First-principles data

one adsorbed Ge atom on an Rh(110) substrate / transition-state theory on RPBE with PBEsol's prefactor (remark: the same calculation in r2SCAN+rVV10 missed its lab check on barriers) / jump rate per path in the next-easiest direction after the easiest at 25 °C: 1.4e-05 s⁻¹ / jump rate per path in the next-easiest direction after the easiest at 100 °C: 0.040 s⁻¹ / jump rate per path in the next-easiest direction after the easiest at 250 °C: 340 s⁻¹ / jump rate per path in the next-easiest direction after the easiest at 400 °C: 52000 s⁻¹
one adsorbed Mg atom on an Cu(110) substrate / transition-state theory on RPBE with r2SCAN+rVV10's prefactor (remark: the same calculation in r2SCAN+rVV10 missed its lab check on barriers) / jump rate per path in the next-easiest direction after the easiest at 25 °C: 4.2 s⁻¹ / jump rate per path in the next-easiest direction after the easiest at 100 °C: 1200 s⁻¹ / jump rate per path in the next-easiest direction after the easiest at 250 °C: 740000 s⁻¹ / jump rate per path in the next-easiest direction after the easiest at 400 °C: 2.6e+07 s⁻¹